Simulation summary

thermal ALD Ru on Ru(0001), pulse sequence Ru3(CO)12 → O2 → CH3OH, doses: 10 Pa for 2 s then 100 Pa for 10 s then 100 Pa for 10 s, with 5 s purges by a mean-field microkinetic model on r2SCAN+rVV10//rev-vdW-DF2 (worse than guessing on published processes) (remark: this model missed its lab check; the model has no sink for the precursor's carbon, so any that stays limits growth; self-limited growth) -> net Ru growth per cycle (100 °C) 1.4 atoms/nm²
thermal ALD of RuSi using RuF5 followed by SiHCl3 and then H2 on Ru/Si-terminated CsCl-type RuSi(110), doses: 10 Pa for 2 s then 100 Pa for 10 s then 100 Pa for 10 s, with 5 s purges by a mean-field microkinetic model on rev-vdW-DF2 (worse than guessing on published processes) (remark: this model missed its lab check; some by-products' volatility is assumed; saturation is unsure, as dense layers rebuild the surface; by-products leave only because the model's crowding weakens their binding; self-limited growth, off the film's composition; the amount may depend on the film's assumed reach) -> net Ru growth per cycle (300 °C) 3.1 atoms/nm², net Si growth per cycle (300 °C) 1.8 atoms/nm²